Computed values

Compound & Space group & Functional & Static k value \\
\hline
CsScS₂O₈ & No. 164 & GGA-PBEsol & 7.9 \\